Computed values

crystal, symmetry, case, method, remark, result
a shorted capacitor of polar (Pca21) ZrO2 (001) between N-ended MoN(0001) electrodes, -, "8 cation planes thick, NiAs-type MoN strained to fit the film, abrupt single-domain model, polarization counted from cubic fluorite", RPBE on r²SCAN+rVV10 geometries, not checked against measurements; the electrode is strained by up to 7.6%; an electrode reconstructed, out-of-plane electric field in the film (negative if it opposes the polarization) 9.5 MV/cm
"bare Ge(100)-p(2×2), buckled-dimer reconstruction", -, "reaction H2 → H* + H* (dissociative adsorption), A = 1.28 nm² per surface cell", rev-vdW-DF2//r²SCAN+rVV10, not checked against measurements, "adsorption energy before reaction (negative if bound) -0.05 eV; reaction energy (from the separated reactants to the product) -0.66 eV; reaction energy (from the separated reactants to the product, at the best site found) -0.83 eV"
the fifth transition state in the aqueous cleavage of the Si-N bond of Si(NH2)2(OH)-N(SiH3)2 (a cluster model of silicon nitride) by H2F3⁻, -, "3 further explicit waters, etchant at 1 mol/L, associative path; at this point: H transfer", ωB97M-V/SMD//B3LYP-D4, -, Si-N Wiberg bond order (bond to the leaving group) 0.40; intrinsic atomic orbital charge on the central Si 1.83 e; intrinsic atomic orbital charge on the leaving N -1.11 e
Pd2Si, P-62m, "Pt substitutional on Pd (Pt_Pd), energetically preferred site among the inequivalent ones", r²SCAN, not checked against measurements, solution energy (against bulk Pt and bulk Pd) -0.17 eV